compound; space group; theory; energy of formation [eV per atom]
Ti3AlO8; C2/m; r2SCAN+U; -3.08
InAlP2; Pmc21; hybrid DFT (HSE06); -0.53
KC3ON4H; C2/c; PBE0; -0.43
calcium plumbate; Pbam; DFT (r2SCAN); -2.36